Calculated properties

α-quartz SiO2(0001) with 9.7 geminal silanols per nm², after 6.3 exchanges per nm² of OH for F, one impact of a neutral 50 eV Ar atom, incident along the normal, aimed at a point 0.1 Å from the highest Si atom, on a line that passes 1.10 Å from F 0.1 Å above the top and 1.50 Å from O 0.4 Å below the top, slab at 0 K by PBEsol on r²SCAN geometries (remark: not checked against measurements; one trajectory, not a mean) => lasting energy change (of the relaxed slab and whatever left it, at rest, over the untouched slab and the free projectile) 6.43 eV
initially clean buckled-dimer Si(100)-p(2×2) with 13.5 F atoms added per nm², one impact of a neutral 25 eV He atom, θ_i = 0°, b = 0.72 Å from F at +1.0 Å and 1.81 Å from Si at −0.2 Å relative to the top, T_slab = 0 K by r2SCAN meta-GGA (remark: not checked against measurements; one trajectory, not a mean; too near zero to tell its sign) => lasting energy change (of the relaxed slab and whatever left it, at rest, over the untouched slab and the free projectile) 0.17 eV
clean m-HfO2(-111), one impact of a neutral 50 eV Ar atom, 55° off-normal incidence, trajectory 1.49 Å from O 0.6 Å beneath the top and 0.70 Å from Hf 0.9 Å beneath the top, 0 K substrate by RPBE on r²SCAN geometries (remark: not checked against measurements; one trajectory, not a mean) => lasting energy change (of the relaxed slab and whatever left it, at rest, over the untouched slab and the free projectile) 2.02 eV
β-Si3N4(0001) slab carrying 6.0 NH2 and 6.0 NH per square nanometer, one impact of a neutral 25 eV Ar atom, incident along the normal, aimed at a point 0.1 Å from the highest Si atom, on a line that passes 0.52 Å from H 0.9 Å above the top and 0.98 Å from N at the top, slab at 0 K by r²SCAN+rVV10 on r²SCAN geometries (remark: not checked against measurements; one trajectory, not a mean) => lasting energy change (of the relaxed slab and whatever left it, at rest, over the untouched slab and the free projectile) 1.56 eV